Within HSE, missing O atom with N added, near the boundary of amorphous Al₂O₃ on amorphous InGaZnO₄ (1.5 Å into the amorphous InGaZnO4 from interface 1) (remark: one site in one model; the defect moves or rebonds away from this site) is found to have a shortest bond length of the N atom, to O, charge state +4 of 1.282 Å, an atomic charge of N in the intrinsic atomic orbital basis, charge state +4 of 0.11 e and a maximum Hirshfeld spin moment on a single atom (N), charge state +4 of 0.53 μ_B.